Simulation summary

Crystal; Symmetry; Functional; Remark; Electron effective mass [electron masses]
Mg2Cd2SeS3; Pmm2; LDA; -; 0.26
Sr2Ag2HfSe5; C2/m; r²SCAN; -; 0.42
YPbO2Cl; I4mm; PBEsol; -; 0.51
KAgNaIrH6; F-43m; WC; -; 0.52
SnZn3Se2Te2; Amm2; PBEsol; -; 0.34
RbTaN2; R-3m; LDA; -; 0.43
potassium hexafluoroiodate(V); R-3; HLE16; doubtful; 5.02
BiRhBr6; C2; LDA; -; 0.94